DFT results

Task: estimate the BEEF-vdW on rev-vdW-DF2 geometries result for an ordered monolayer of the phosphonic acid C7H9O3P (R-PO(OH)2 → RPO3H* + ½ H2, R = benzyl) on pristine Ni(111) (3.21 molecules per nm², 1 per cell) (remark: this kind of calculation missed its lab check; such changes were mostly too negative).
Answer: change in work function on coating -1.32 eV

Task: estimate the r2SCAN+rVV10 on rev-vdW-DF2 geometries result for an ordered monolayer of the alcohol C4H10O (R-OH → RO* + ½ H2, R = butyl) on pristine Al(111) (4.84 molecules per nm², 1 per cell) (remark: this kind of calculation missed its lab check; such changes were mostly too negative; a thicker slab binds a little more weakly).
Answer: change in work function on coating -1.73 eV

Task: estimate the optB88-vdW on rev-vdW-DF2 geometries result for an ordered monolayer of the thiol C6HF5S (R-SH → RS* + H*, R = pentafluorophenyl, H* on a surface anion) on pristine (10-10) face of AlN (2.59 molecules per nm², 2 per cell) (remark: this kind of calculation missed its lab check; such changes were mostly too negative).
Answer: change in work function on coating (the step in the vacuum level, with no band bending) 0.47 eV

Task: estimate the r2SCAN+rVV10 on rev-vdW-DF2 geometries result for an ordered monolayer of the thiol C4H10S (R-SH → RS* + ½ H2, R = butyl) on bare Ti(0001) (4.49 molecules per nm², 1 per cell) (remark: this kind of calculation missed its lab check; r2SCAN+rVV10's magnetism here may be an artefact; such changes were mostly too negative; without spin, though the layer may be magnetic).
Answer: change in work function on coating -2.21 eV

Task: estimate the rev-vdW-DF2 result for an ordered monolayer of the amine C10H6F17N (R-NH2 → RNH2*, R = 1H,1H,2H,2H-perfluorodecyl) on pristine Pd(111) (3.81 molecules per nm², 1 per cell) (remark: this kind of calculation missed its lab check; r2SCAN+rVV10's magnetism here may be an artefact; such changes were mostly too negative).
Answer: change in work function on coating -1.68 eV

Q: What does BEEF-vdW on rev-vdW-DF2 geometries give for an ordered monolayer of the phosphonic acid C8H19O3P (R-PO(OH)2 → RPO3H* + H*, R = octyl, H* on a surface anion) on pristine (110) face of RuO2 (5.1 molecules per nm², 2 per cell) (remark: this kind of calculation missed its lab check; r2SCAN+rVV10's magnetism here may be an artefact; such changes were mostly too negative; not every molecule is bonded to the surface; protons moved, so the layer isn't quite the equation's product; without spin, though the layer may be magnetic)?
A: The change in work function on coating is -0.60 eV.

Task: estimate the rev-vdW-DF2 result for an ordered monolayer of the phosphonic acid C8H19O3P (R-PO(OH)2 → RPO3H* + H*, R = octyl, H* on a surface anion) on pristine (10-10) face of GaN (3.04 molecules per nm², 1 per cell) (remark: this kind of calculation missed its lab check; such changes were mostly too negative; protons moved, so the layer isn't quite the equation's product).
Answer: change in work function on coating (the step in the vacuum level, with no band bending) 0.48 eV

Task: estimate the BEEF-vdW on rev-vdW-DF2 geometries result for an ordered monolayer of the thiol C12H26S (R-SH → RS* + ½ H2, R = dodecyl) on unpassivated (001) face of β-Mo2N (3.69 molecules per nm², 2 per cell) (remark: this kind of calculation missed its lab check; r2SCAN+rVV10's magnetism here may be an artefact; such changes were mostly too negative).
Answer: change in work function on coating -0.70 eV